DFT-r2SCAN predicts that the (001) facet of Gd3BO3S3 (P-1) (terminated by S over S and Gd) has a direction-averaged surface stress (tensile positive) of 2.7 N/m.